Simulation summary

CH₃CH₂CH₂C on Rh(100) | rev-vdW-DF2 (remark: this method missed its lab check) | formation energy (against CH4(g) and H2(g)) 1.82 eV
interstitial O in amorphous In-Ga-Zn oxide (In:Ga:Zn = 1:2:1), at a site where it rests at charge 0 as a peroxide ion, with O bonded to In at 2.11 Å, In at 2.21 Å, and O bonded to Zn at 2.03 Å, Zn at 2.21 Å, In at 2.25 Å, Fermi level at the conduction band minimum, against ½O2 | HSE06 (relaxed in HSE06) (remark: a learned potential made the glass; not checked against measurements, and a related check on crystals missed; one site in one model) | formation energy (charge 0) 0.55 eV | formation energy (charge -1) 0.40 eV | formation energy (charge -2) -1.04 eV
a Ge vacancy near the interface of SiO2 on Ge(001), 4.9 Å into the Ge from interface 1, at a site bonded to 4 Ge, Fermi level at the VBM of Ge, against Ge | HSE (remark: one site in one model; not converged with the cell's size; not checked against measurements) | formation energy (charge +1) 3.43 eV | formation energy (charge 0) 3.09 eV | formation energy (charge -1) 3.14 eV | formation energy (charge -2) 3.42 eV | formation energy (charge -3) 4.12 eV
SiH₃(ads) on Si-terminated t-WSi₂(112) with preadsorbed Si (7.2 nm⁻²), simulation cell of 1.24 nm² in the surface plane | RPBE//rev-vdW-DF2 (remark: the same calculation in rev-vdW-DF2 missed its lab check on clean surfaces; the surface itself rearranges) | formation energy (against SiH4(g) and H2(g)) -0.33 eV
CH₂CH₂OH on Ru(0001) with 4.9 preadsorbed C₂H₅ per nm², simulation cell of 1.02 nm² in the surface plane | RPBE//rev-vdW-DF2 (remark: the same calculation in rev-vdW-DF2 missed its lab check on clean surfaces; the layer has a lower arrangement that the search missed; the search may have missed a lower arrangement of the layer) | formation energy (against CH4(g), H2O(g) and H2(g)) 3.42 eV | change in adsorption energy from the clean surface (positive if weaker) 0.92 eV
interstitial O near the interface of amorphous Al2O3 on amorphous In3GaZn2O8, 2.5 Å into the amorphous In3GaZn2O8 from interface 2, bonded to 1 Ga + 2 In + 1 Zn at charge +1, bonded to 3 In + 1 Zn at charge -2, Fermi level at the VBM of amorphous In3GaZn2O8, against O2 molecules | HISS (remark: one site in one model; not checked against measurements) | formation energy (charge 0) 0.91 eV | formation energy (charge -2) 5.72 eV
near-interface N vacancy in HfO₂/GaN(0001), 6.2 Å into the GaN from interface 2, the N face, (000-1), of GaN against HfO2, at a site bonded to 4 Ga, Fermi level at the VBM of GaN, against N2 molecules | HSE (remark: one site in one model; not checked against measurements) | formation energy (charge +3) -0.11 eV | formation energy (charge +2) 0.55 eV | formation energy (charge +1) 1.05 eV | formation energy (charge 0) 4.14 eV | formation energy (charge -1) 7.23 eV
cyclo[CH₂CH₂CHCHCH] adsorbate on the Al-terminated (101̄1) surface of Ni₂Al₃ | optB88-vdW//rev-vdW-DF2 (remark: the same calculation in rev-vdW-DF2 missed its lab check) | formation energy (against CH4(g) and H2(g)) 3.48 eV
V_As close to the interface of Al₂O₃ and As-terminated GaAs(001), 0.7 Å into the GaAs from interface 1, the upper As-terminated (001) face of GaAs against Al2O3, at a site bonded to 2 Al + 2 Ga, Fermi level at the VBM of GaAs, against grey As | HISS (remark: one site in one model; includes a wider rearrangement of the stack; the defect moves or rebonds away from this site; not checked against measurements) | formation energy (charge -1) 3.73 eV
interstitial H close to the interface of HfO₂ on the In-terminated (001) surface of InAs, 6.2 Å into the InAs from interface 1, the upper cation-terminated (001) face of InAs against HfO2, bonded to 1 As at charge +1, bonded to 1 In at charge -1, Fermi level at the VBM of InAs, against H2 molecules | r²SCAN (remark: one site in one model; its depth differs with its charge; not checked against measurements) | formation energy (charge -1) 1.94 eV
interstitial-type O defect near the boundary of non-crystalline HfO₂ on non-crystalline InGaZnO₄, 0.0 Å into the amorphous HfO2 from interface 1, bonded to 2 O at charge +2, bonded to 1 Ga + 1 Hf + 1 Zn at charge -2, Fermi level at the VBM of amorphous InGaZnO4, against O2 molecules | r²SCAN (remark: one site in one model; includes a wider rearrangement of the stack; the defect moves or rebonds away from this site; not converged with the cell's size; its depth differs with its charge; not checked against measurements) | formation energy (charge -2) 3.04 eV
interstitial O near the interface of amorphous SiO2 on amorphous InGaZnO4 (model 2), 0.4 Å into the amorphous SiO2 from interface 2, bonded to 2 O at charge +2, bonded to 1 Si + 2 Zn at charge -2, Fermi level at the VBM of amorphous InGaZnO4, against O2 molecules | HISS (remark: one site in one model; includes a wider rearrangement of the stack; not checked against measurements) | formation energy (charge -1) 3.38 eV
near-interface V_O for SiO₂ on polar 4H-SiC faces, model 3, position 5.2 Å inside a-SiO₂ from interface 2, SiO₂ on the (0001̄) C face of 4H-SiC, site with 2 Si bonds, Fermi level at the VBM of 4H-SiC, chemical potential set by O₂ molecules | HSE (remark: one site in one model; not checked against measurements) | formation energy (charge +1) 5.69 eV | formation energy (charge 0) 5.86 eV
ZrI on aluminum-terminated D0₂₃-structured ZrAl₃(110) | r2SCAN+rVV10//rev-vdW-DF2 (remark: the same calculation in rev-vdW-DF2 missed its lab check) | formation energy (against Zr(s), HI(g) and H2(g)) -2.28 eV
C₂H₅ on Cp-precovered Ir(111) (1.9 Cp/nm²), simulation cell of 1.61 nm² in the surface plane | rev-vdW-DF2 (remark: this method missed its lab check on clean surfaces; the layer has a lower arrangement that the search missed) | formation energy (against CH4(g) and H2(g)) 0.77 eV
CHC on nickel-terminated δ-Ni₂Si(100) (axes b < a < c) with a pre-existing silicon coverage of 15.3 atoms per nm², simulation cell of 1.05 nm² in the surface plane | r2SCAN+rVV10//rev-vdW-DF2 (remark: the same calculation in rev-vdW-DF2 missed its lab check on clean surfaces) | formation energy (against CH4(g) and H2(g)) 3.22 eV | change in adsorption energy from the clean surface (positive if weaker) -0.26 eV